Computed values

DFT (LDA) run on antipolar orthorhombic Pbca Hf0.5Zr0.5O2 with a manganese cation fraction of 6.25% and a compensating oxygen-vacancy concentration of 3.12% of O sites, zero stress, one Hf15Zr15Mn2O62 special quasirandom structure (SQS) (remark: not checked against measurements) finished: calculated energy gap (counting any defect levels) = 1.07 eV